DFT results

intermetallic W3Cr (Fm-3m) was studied in HSE, where its min. optical phonon freq. at Γ (imag. as negative) equals 176.1 1/cm.

As1 N2 Si1 Ti4 (P-6m2) was studied in HSE, where its min. optical phonon freq. at Γ (imag. as negative) equals 136.1 1/cm.

Y3Ag2Al (P-3m1) was studied in PET-OMAD-S (machine-learned potential), where its min. optical phonon freq. at Γ (imag. as negative) equals 58.45 1/cm.

FeCu4S4 (iron copper sulfide) (I-42m) (uniaxial strain ε = +3% along [001]) was studied in GGA-PBEsol, where its min. optical phonon freq. at Γ (imag. as negative) equals 86.44 1/cm.

defect chalcopyrite CdAl2Se4 (I-4) (lattice parameters set to MgAl2Se4 values) was studied in SOGGA, where its min. optical phonon freq. at Γ (imag. as negative) equals 64.27 1/cm, its average high-frequency dielectric constant equals 6.663, its mean long-wavelength refractive index equals 2.581 and its double refraction (ne − no) equals -0.027.

C3 Si2 (Imm2) was studied in GFN1-xTB (tight binding), where its min. optical phonon freq. at Γ (imag. as negative) equals 63.16 1/cm.

Within rVV10, S5 Se1 Sn3 (R3) (uniaxial strain ε = -0.75% along [11-20]) is found to have a min. optical phonon freq. at Γ (imag. as negative) of 64.21 1/cm.

Ag1 Cu1 In2 Se2 Te2 (P1) ([010]–[100] shear strain: +2.25%) was studied in r²SCAN, where its min. optical phonon freq. at Γ (imag. as negative) equals 39.97 1/cm.

tetragonal YC2 ((001) in-plane biaxial strain of -1%) was studied in PET-OMat-S (machine-learned potential), where its min. optical phonon freq. at Γ (imag. as negative) equals 330.8 1/cm.

Within GGA-PBEsol, Al1 As4 In4 Sb1 (R3m) is found to have a min. optical phonon freq. at Γ (imag. as negative) of 30.19 1/cm.

Br1 I1 Nb1 Te2 (P-1) was studied in r2SCAN+D3(BJ), where its min. optical phonon freq. at Γ (imag. as negative) equals 51.18 1/cm.

Within PET-OMAD-S (machine-learned potential), intermetallic TiNb4 (R-3m) is found to have a min. optical phonon freq. at Γ (imag. as negative) of 115.5 1/cm.